Crystal; System; Functional; Remark; log10[k(250 °C)/s⁻¹] for the adsorbed precursor state reacting
amorphous Si3N4 with 4.3 NH2 and 4.3 NH per nm²; "reaction [C6H4N3]* + Ru(tmm)(CO)3 → [C6H4N3]Ru(tmm)(CO)2* + CO (Ru(tmm)(CO)3 = tricarbonyl(trimethylenemethane)ruthenium) at a full inhibitor layer of benzotriazole (bound by benzotriazole + NH2* → C6H4N3* + NH3; 3.4 per nm²), less one molecule per cell,, 1.16 nm² cell, gas at 10 Pa"; transition-state theory on HSE06-D3(BJ)//r2SCAN+rVV10; "not checked against measurements; from a constrained structure, not a true saddle; its edge-sharing tetrahedra may be unusually reactive; one patch of a glass that a learned potential made; the slab has a lower form; with estimated vibrations"; -6.1